monoclinic Ga2Al2P3As in Cm, (010) face, 5.9 Å film
functional: HSE06@PBE
E_vac − E_VBM: 6.06 eV

cubic BaSrHf2O6 in Fm-3m
functional: GGA-PBE
me*: 0.48 m0

InGa3P2Sb2 in Fmm2
functional: GGA-PBEsol
E_mix (ref. Ga2PSb and In2PSb, both P-4m2): 8.647 meV per atom

cubic Li2AuGa in F-43m
functional: r²SCAN
ΔHf: -0.53 eV atom⁻¹

Ba3SrMo4O16 in P1, neutral O vacancy (site 7 of 16), 24-atom cell
functional: GGA-PBE
computed widest gap in the density of states around EF: 2.541 eV
computed E_LUMO − E_HOMO: 1.260 eV

tetragonal Al2NP in P-4m2, (100) face, 16.0 Å film
functional: r²SCAN
E_surf: 0.95 J/m2

L12 PdCu3 in Pm-3m
functional: GGA-PBE
unit-cell parameter a: 3.728 Å
experiment: a = 3.65 Å (L1_2)

monoclinic Ga3AlAs4 in Cm, (010) face, 6.1 Å film
functional: PBE+D3(BJ)
computed energy band gap: 0.90 eV
experiment: Ga0.75Al0.25As (alloy, F-43m): band gap = 1.81 eV (film, 300 K, direct, reflectivity)

monoclinic SnSiO4 in P21/c
functional: SCAN
hole effective mass mh* harmonically averaged over directions: 1.467 m0

monoclinic InGaAl2N4 in Pm, neutral Al-on-In antisite defect, 32-atom cell, from the pure elements
functional: GGA-PBEsol
formation energy E_f: -3.14 eV

rhombohedral CdZnSe2 in R3m, (11-20) face, 6.2 Å film
functional: HSE06@PBE
E_vac − E_VBM: 6.24 eV

Li3NbTe3S in R3m
functional: GGA-PBEsol
hole effective mass mh* harmonically averaged over directions: 0.929 m0
shear modulus (VRH average): 4.46 GPa
Young's modulus (Voigt–Reuss–Hill average): 11.57 GPa
highest phonon frequency at q = 0 for the cell used in the calculation: 455.9 cm⁻¹
E_mix (ref. Li3NbS4 and Li3NbTe4, both P-43m): -7.766 meV per atom
Poisson's ratio from the Hill-averaged bulk and shear moduli: 0.296